{"formula": "Ta₂In₃", "sg": "P4/m, no. 83", "xc": "HISS", "volume [Å³/atom]": 20}
{"formula": "CrAu₂", "sg": "I4/mmm, no. 139", "case": "+1.2% uniaxial strain along [001]", "xc": "r2SCAN+rVV10", "volume [Å³/atom]": 17}